Calculated properties

[rev-vdW-DF2] AbA-BcB-CaC-BcB stacked 4L WS2, stacking listed bottom to top, anions in uppercase (remark: not checked against measurements): a (constrained to the monolayer lattice constant a_ML) = 3.170 Å, interlayer binding energy per interface = 22.51 meV/Å^2, potential step ΔV (upper minus lower vacuum) = -61.1 mV, P_2D (out of plane, positive upward) = -0.541 pC/m
[r²SCAN+rVV10] antiparallel bilayer of WS2 on MoS2 sliding from AbA BaB to AbA CbC stacking, stacking written from the bottom layer up, anion sites capitalized, lattice mismatch fully accommodated by strain (remark: not checked against measurements): lattice const. = 3.172 Å, MoS2 layer biaxial strain = 0.03 %, WS2 layer biaxial strain = -0.03 %, shift in the vacuum electrostatic potential step, Δ(V_above − V_below) = -1.4 mV, switchable 2D polarisation (half the magnitude of the change in vertical dipole per unit area) = 0.006 pC/m, layer-layer binding energy in the AbA BaB registry = 21.84 meV/Å^2
[rev-vdW-DF2] parallel bilayer heterostructure with the top SnSe2 layer translated over the bottom GaSe layer from AbbA BcA to AbbA CaB stacking, stacking written from the bottom layer up, anion sites capitalized, lattice mismatch fully accommodated by strain (remark: not checked against measurements): lattice const. = 3.809 Å, shift in the vacuum electrostatic potential step, Δ(V_above − V_below) = 77.5 mV, switchable 2D polarisation (half the magnitude of the change in vertical dipole per unit area) = 0.343 pC/m
[r²SCAN+rVV10] a 4-layer stack of WSe2 in AbA CaC AbA BaB stacking, sites lettered from the bottom, anions in capitals: a (constrained to the monolayer lattice constant a_ML) = 3.303 Å
[r²SCAN+rVV10] antiparallel PtSe2 bilayer undergoing an interlayer translation from the AbC AcB to the AbC BaC registry, +2% equibiaxial strain, bottom-up stacking notation, uppercase anions (remark: not checked against measurements): lattice const. (fixed to the 1L value at this strain) = 3.761 Å, shift in the vacuum electrostatic potential step, Δ(V_above − V_below) = -167.4 mV, switchable 2D polarisation (half the magnitude of the change in vertical dipole per unit area) = 0.741 pC/m, interlayer binding energy E_b = 20.74 meV/Å^2, barrier to relative in-plane translation of the layers = 28.46 meV per unit cell, energy barrier per unit area for interlayer sliding = 2.324 meV/Å^2
[rev-vdW-DF2] 3L MoS2 (AbA CaC AbA), stacking listed bottom to top, anions in uppercase (remark: not checked against measurements): a (constrained to the monolayer lattice constant a_ML) = 3.163 Å, interlayer binding energy per interface = 22.61 meV/Å^2, potential step ΔV (upper minus lower vacuum) = 0.0 mV, P_2D (out of plane, positive upward) = 0.000 pC/m
[rev-vdW-DF2] antiparallel bilayer of CdI2-type PbCl2 on InSe sliding from AbbA BaC to AbbA CbA stacking, stacking written from the bottom layer up, anion sites capitalized, lattice mismatch fully accommodated by strain (remark: not checked against measurements): lattice const. = 4.101 Å, shift in the vacuum electrostatic potential step, Δ(V_above − V_below) = 38.1 mV, switchable 2D polarisation (half the magnitude of the change in vertical dipole per unit area) = 0.168 pC/m
[DFT (LDA)] AbA/CaC/AbA-stacked 3-layer H-MoTe2, stacking listed bottom to top, anions in uppercase (remark: not checked against measurements): a (constrained to the monolayer lattice constant a_ML) = 3.465 Å, potential step ΔV (upper minus lower vacuum) = 0.0 mV, P_2D (out of plane, positive upward) = 0.000 pC/m
[rev-vdW-DF2] antiparallel SnSe2/HfSe2 heterobilayer (SnSe2 on top) sliding from AbC AcB to AbC BaC stacking, stacking written from the bottom layer up, anion sites capitalized, lattice mismatch fully accommodated by strain (remark: not checked against measurements): lattice const. = 3.783 Å, shift in the vacuum electrostatic potential step, Δ(V_above − V_below) = -111.7 mV, switchable 2D polarisation (half the magnitude of the change in vertical dipole per unit area) = 0.495 pC/m
[r²SCAN+rVV10] 5-layer stack of BN in Ab Bc Ab Ba Cb stacking, stacking listed bottom to top, anions in uppercase: a (constrained to the monolayer lattice constant a_ML) = 2.498 Å
[optB86b-vdW] a parallel bilayer of MgCl2 on H-MoTe2 sliding from AbA BcA to AbA CaB stacking, sites lettered from the bottom, anions in capitals, strained to a common lattice (remark: not checked against measurements): lattice const. = 3.553 Å, shift in the vacuum electrostatic potential step, Δ(V_above − V_below) = 0.1 mV, switchable 2D polarisation (half the magnitude of the change in vertical dipole per unit area) = 0.000 pC/m
[rev-vdW-DF2] antiparallel PtS2/HfS2 heterobilayer (PtS2 on top) sliding from AbC AcB to AbC BaC stacking, stacking written from the bottom layer up, anion sites capitalized, lattice mismatch fully accommodated by strain (remark: not checked against measurements): lattice const. = 3.580 Å, shift in the vacuum electrostatic potential step, Δ(V_above − V_below) = -143.5 mV, switchable 2D polarisation (half the magnitude of the change in vertical dipole per unit area) = 0.635 pC/m
[DFT (LDA)] bilayer of WSSe (S-W-Se from the bottom) on MoSe2 sliding from AbA BcB to AbA CaC stacking, stacking written from the bottom layer up, anion sites capitalized, lattice mismatch fully accommodated by strain (remark: not checked against measurements): lattice const. = 3.216 Å, shift in the vacuum electrostatic potential step, Δ(V_above − V_below) = 166.2 mV, switchable 2D polarisation (half the magnitude of the change in vertical dipole per unit area) = 0.736 pC/m, sliding barrier (out of AbA BcB stacking) = 23.55 meV per unit cell, sliding barrier per area (out of AbA BcB stacking) = 2.630 meV/Å², E_barrier for sliding from AbA CaC = 15.84 meV per unit cell
[r²SCAN+rVV10] a stack of MoSe2, MoSe2 and WSe2 (bottom to top) in AbA BcB AbA stacking, sites lettered from the bottom, anions in capitals, strained to a common lattice (remark: not checked against measurements): lattice const. = 3.303 Å, MoSe2 layer biaxial strain = 0.01 %, WSe2 layer biaxial strain = -0.02 %, interlayer binding energy per interface = 21.62 meV/Å^2, potential step ΔV (upper minus lower vacuum) = 35.1 mV, P_2D (out of plane, positive upward) = 0.311 pC/m
[r²SCAN+rVV10] antiparallel ZrSe2 bilayer undergoing an interlayer translation from the AbC AcB to the AbC BaC registry, stacking listed bottom to top, anions in uppercase: a (constrained to the monolayer lattice constant a_ML) = 3.791 Å
[optB86b-vdW] 5-layer stack of GaSe in AbbA BccB AbbA BccB AbbA stacking, stacking listed bottom to top, anions in uppercase (remark: not checked against measurements): a (constrained to the monolayer lattice constant a_ML) = 3.773 Å, interlayer binding energy per interface = 18.74 meV/Å^2, potential step ΔV (upper minus lower vacuum) = 0.0 mV, P_2D (out of plane, positive upward) = 0.000 pC/m
[r²SCAN+rVV10] 5-layer stack of GaS in AbbA CaaC AbbA CaaC AbbA stacking, stacking listed bottom to top, anions in uppercase: a (constrained to the monolayer lattice constant a_ML) = 3.576 Å
[DFT (LDA)] antiparallel SnSe2 bilayer undergoing an interlayer translation from the AbC AcB to the AbC BaC registry, compressive normal stress of 1 GPa across the layers, letters run bottom to top, capital letters denote anions (remark: not checked against measurements): a (constrained to the monolayer lattice constant a_ML) = 3.771 Å, shift in the vacuum electrostatic potential step, Δ(V_above − V_below) = -93.1 mV, switchable 2D polarisation (half the magnitude of the change in vertical dipole per unit area) = 0.412 pC/m, barrier to relative in-plane translation of the layers = 44.64 meV per unit cell, energy barrier per unit area for interlayer sliding = 3.624 meV/Å^2, ideal interlayer shear strength = 835 MPa
[DFT (LDA)] 4-layer stack of InSe in AbbA CaaC AccA CbbC stacking, stacking listed bottom to top, anions in uppercase (remark: not checked against measurements): a (constrained to the monolayer lattice constant a_ML) = 3.951 Å, potential step ΔV (upper minus lower vacuum) = 0.0 mV, P_2D (out of plane, positive upward) = 0.000 pC/m
[DFT (LDA)] a bilayer of α-In2Se3-type Ga2S3 (fourfold side down) sliding from AbBcA BcCaB to AbBcA CaAbC stacking, sites lettered from the bottom, anions in capitals (remark: not checked against measurements): a (constrained to the monolayer lattice constant a_ML) = 3.554 Å, shift in the vacuum electrostatic potential step, Δ(V_above − V_below) = -31.5 mV, switchable 2D polarisation (half the magnitude of the change in vertical dipole per unit area) = 0.140 pC/m, peak interlayer shear stress (out of AbBcA BcCaB stacking) = 368 MPa
[rev-vdW-DF2] untwisted (0°) bilayer of PtSe2 atop HfSe2 under in-plane interlayer translation from AbC AbC to AbC BcA, stacking written from the bottom layer up, anion sites capitalized, lattice mismatch fully accommodated by strain (remark: not checked against measurements): lattice const. = 3.723 Å, shift in the vacuum electrostatic potential step, Δ(V_above − V_below) = 47.0 mV, switchable 2D polarisation (half the magnitude of the change in vertical dipole per unit area) = 0.208 pC/m
[rev-vdW-DF2] a bilayer of α-In2Se3 (fourfold side up) on α-In2Se3 (fourfold side down) sliding from AbBcA BaCcB to AbBcA CbAaC stacking, at +2% biaxial strain, sites lettered from the bottom, anions in capitals (remark: not checked against measurements): lattice const. (fixed to the 1L value at this strain) = 4.138 Å, shift in the vacuum electrostatic potential step, Δ(V_above − V_below) = -65.9 mV, switchable 2D polarisation (half the magnitude of the change in vertical dipole per unit area) = 0.292 pC/m, single-layer 2D elastic constant C11 = 57.4 N/m, single-layer 2D elastic constant C12 = 21.7 N/m
[r²SCAN+rVV10] a bilayer of α-In2Se3-type Ga2Se3 (fourfold side down) sliding from AbBcA BcCaB to AbBcA CaAbC stacking, sites lettered from the bottom, anions in capitals: a (constrained to the monolayer lattice constant a_ML) = 3.776 Å
[r²SCAN+rVV10] a CuInP2S6-type monolayer of CuInP2S6, at +1% biaxial strain, relaxed from a polar start, dipole pointing up (remark: not checked against measurements): lattice const. = 6.147 Å, geometric thickness (between the outermost planes of atomic centers) = 3.34 Å, P_2D (out of plane, positive upward) = 4.330 pC/m, change in electrostatic potential from the vacuum below to the vacuum above = 0.489 V, mean in-plane 2D stress (positive if tensile) = 0.94 N/m
[DFT-PBEsol] an α-In2Se3-type monolayer of In2S3, at +4% biaxial strain, relaxed from a polar start, fourfold metal below and sixfold above (remark: not checked against measurements): lattice const. = 4.015 Å, geometric thickness (between the outermost planes of atomic centers) = 6.14 Å, height of the middle anion above the metals' mean = 0.421 Å, P_2D (out of plane, positive upward) = -12.55 pC/m, change in electrostatic potential from the vacuum below to the vacuum above = -1.418 V, mean in-plane 2D stress (positive if tensile) = 3.79 N/m
[optB86b-vdW] bilayer of H-MoSTe (Te-Mo-S from the bottom) on WSe2 sliding from AbA BaB to AbA CbC stacking, stacking written from the bottom layer up, anion sites capitalized, lattice mismatch fully accommodated by strain (remark: not checked against measurements): lattice const. = 3.317 Å, shift in the vacuum electrostatic potential step, Δ(V_above − V_below) = 28.9 mV, switchable 2D polarisation (half the magnitude of the change in vertical dipole per unit area) = 0.128 pC/m
[optB86b-vdW] 4L-MoSe2 with the stacking sequence AbA-CaC-AbA-BaB, stacking listed bottom to top, anions in uppercase (remark: not checked against measurements): a (constrained to the monolayer lattice constant a_ML) = 3.291 Å, interlayer binding energy per interface = 25.09 meV/Å^2, potential step ΔV (upper minus lower vacuum) = -0.1 mV, P_2D (out of plane, positive upward) = -0.001 pC/m
[r²SCAN+rVV10] antiparallel bilayer of ZrS2 on GaSe sliding from AbbA BaC to AbbA CbA stacking, stacking written from the bottom layer up, anion sites capitalized, lattice mismatch fully accommodated by strain (remark: not checked against measurements): lattice const. = 3.715 Å, GaSe layer biaxial strain = -0.96 %, ZrS2 layer biaxial strain = 1.04 %, shift in the vacuum electrostatic potential step, Δ(V_above − V_below) = -7.9 mV, switchable 2D polarisation (half the magnitude of the change in vertical dipole per unit area) = 0.035 pC/m, interlayer binding energy (in AbbA CbA stacking) = 16.09 meV/Å²
[optB86b-vdW] bilayer of PtSSe (S-Pt-Se from the bottom) on H-MoTe2 sliding from AbA BcA to AbA CaB stacking, stacking written from the bottom layer up, anion sites capitalized, lattice mismatch fully accommodated by strain (remark: not checked against measurements): lattice const. = 3.569 Å, shift in the vacuum electrostatic potential step, Δ(V_above − V_below) = 186.4 mV, switchable 2D polarisation (half the magnitude of the change in vertical dipole per unit area) = 0.825 pC/m
[optB86b-vdW] parallel bilayer of CdI2-type ZnCl2 on H-MoTe2 sliding from AbA BcA to AbA CaB stacking, stacking written from the bottom layer up, anion sites capitalized, lattice mismatch fully accommodated by strain (remark: not checked against measurements): lattice const. = 3.526 Å, shift in the vacuum electrostatic potential step, Δ(V_above − V_below) = 34.7 mV, switchable 2D polarisation (half the magnitude of the change in vertical dipole per unit area) = 0.154 pC/m
[rev-vdW-DF2] antiparallel bilayer of HfSe2 on GaSe sliding from AbbA BaC to AbbA CbA stacking, stacking written from the bottom layer up, anion sites capitalized, lattice mismatch fully accommodated by strain (remark: not checked against measurements): lattice const. = 3.759 Å, shift in the vacuum electrostatic potential step, Δ(V_above − V_below) = -37.5 mV, switchable 2D polarisation (half the magnitude of the change in vertical dipole per unit area) = 0.166 pC/m